First-principles data

formula, symmetry, functional, Seebeck coefficient S of the undoped material at 900 K [uV/K]
MgTiN2, Pnma, HSE06 + spin-orbit coupling, 281